Computed values

Task: estimate the DFT-PBEsol result for ZrRu3C (space group Pm-3m).
Answer: phonon-limited resistivity at 300 K along the best direction 10.21 μΩ cm, ratio of the highest to the lowest resistivity by direction 1.00, phonon-limited resistivity at 77 K by Ziman's formula 1.17 μΩ cm, rise of the phonon-limited resistivity with temperature at 300 K 0.38 % per K, Drude lifetime of the electrons at 300 K 26.0 fs and plasma energy in PBEsol 4.30 eV